compound; system; functional; remark; result
amorphous InGaZnO4 (cooled at 270 K/ps); O atom (neighbours Zn at 1.91 Å (which has 4 O), In at 2.10 Å (5 O), Zn at 2.14 Å (5 O), In at 2.31 Å (5 O)), defect-free, quenched sample 7, 1 eV broadening, energy scale calibrated to ZnO's measured peak; r2SCAN with half a core hole; "such values missed their lab check; a learned potential made the glass"; "E_onset (O K-edge, σ = 0.25 Mb) 531.03 eV; O K-edge XAS centroid (528–548 eV) 538.70 eV; energy of the 1st of 2 peaks in the oxygen K-edge X-ray absorption spectrum 535.7 eV; photon energy of O K-edge absorption peak 2 of 2 538.4 eV"
amorphous In-Zn oxide (In:Zn = 1:2); O atom (neighbours Zn at 1.92 Å (which has 4 O), Zn at 1.98 Å (5 O), In at 2.07 Å (6 O)), defect-free, quenched sample 3, 1 eV broadening, energy scale calibrated to ZnO's measured peak; LAK with a full core hole on r2SCAN geometries; "such values missed their lab check; a learned potential made the glass"; "E_onset (O K-edge, σ = 0.25 Mb) 531.62 eV; O K-edge XAS centroid (528–548 eV) 538.44 eV; energy of the 1st of 3 peaks in the oxygen K-edge X-ray absorption spectrum 533.4 eV; photon energy of O K-edge absorption peak 2 of 3 538.9 eV; O K-edge photoabsorption peak location (no. 3 of 3) 544.3 eV"
amorphous phase of In-Ga-Zn-O with 2:1:3 cation stoichiometry; O atom (neighbours Ga at 1.86 Å (which has 4 O), Zn at 1.99 Å (4 O), Zn at 2.09 Å (4 O), In at 2.18 Å (6 O)), pristine structure from quench run 7, 1 eV line broadening, absolute energy scale set by the measured peak of ZnO; r2SCAN with a full core hole; "such values missed their lab check; a learned potential made the glass"; "E_onset (O K-edge, σ = 0.25 Mb) 532.75 eV; O K-edge XAS centroid (528–548 eV) 538.24 eV; photon energy at the only peak of the oxygen K-edge X-ray absorption spectrum 535.1 eV"
amorphous phase of In-Ga-Zn-O with 2:3:1 cation stoichiometry; O atom (neighbours Ga at 1.83 Å (which has 4 O), Ga at 1.87 Å (4 O), In at 2.00 Å (5 O)), pristine structure from quench run 4, 1 eV line broadening, absolute energy scale set by the measured peak of ZnO; r2SCAN with a full core hole; "such values missed their lab check; a learned potential made the glass"; "E_onset (O K-edge, σ = 0.25 Mb) 532.67 eV; O K-edge XAS centroid (528–548 eV) 538.92 eV; energy of the 1st of 4 peaks in the oxygen K-edge X-ray absorption spectrum 535.2 eV; photon energy of O K-edge absorption peak 2 of 4 536.5 eV; O K-edge photoabsorption peak location (no. 3 of 4) 540.4 eV; oxygen K-edge absorption peak energy (4th of 4 peaks) 543.3 eV"